compound  space group  theory  colour CIELAB (L*)  colour CIELAB (a*)  colour CIELAB (b*)  colour CIELAB (C*)
tetragonal YScP2  P4/mmm  r2SCAN meta-GGA  69  1  1  2
tetragonal La2MgNi  P4/mmm  r2SCAN meta-GGA  81  -2  6  7